Within r²SCAN on r²SCAN+rVV10 geometries, a free-standing (010) film of 6 cation layers cut from polar orthorhombic (Pca21) ZrO2 (polar axis c, 2×1 cell, bare, doped with 2 Gd for Zr and 1 O vacancy per 54 Å² cell, dopants in the outermost cation layer) (remark: not checked against measurements) is found to have an energy of solution of bixbyite Gd<sub>2</sub>O<sub>3</sub> with formation of monoclinic ZrO<sub>2</sub> of -0.028 eV per Gd and a doping-induced change in the vacuum level difference (dopant-side surface minus opposite surface) of -1.64 eV.